DFT-PBEsol predicts that Pd2Co in I4/mmm has a lowest optical phonon at the zone centre (negative if imaginary) of 130.6 cm⁻¹. hybrid DFT (HSE06) predicts that BiCaO3(010) surface in P2_1/c (t_film = 6.0 Å) has a calculated band gap of 2.3 eV. hybrid DFT (HSE06) gives ZrTiN2 in P-3m1 a density of states within about 0.4 eV of the Fermi level of 0.318 states/eV per atom. DFT (LDA) predicts that the (001) surface of MgZr3 in Pmmn (11.0 Å film) has a density of states within about 0.2 eV of the Fermi level of 0.990 states/eV per atom.